DFT results

ωB97M-V/SMD//B3LYP-D4 run on first transition state in the aqueous cleavage of the B-O bond of B(OH)2-OSi(OH)3 (a cluster model of borosilicate glass) by HF2⁻, no further explicit waters, etchant at 1 mol/L, associative path; at this point: B-F forms and H transfer finished: Wiberg bond index (WBI) for the B-O bond to the departing group = 0.85, intrinsic atomic orbital (IAO) charge on the B center = 0.94 e, partial charge on the leaving oxygen from intrinsic atomic orbital analysis = -0.91 e, Wiberg bond order (WBO) of the forming boron–fluorine bond = 0.30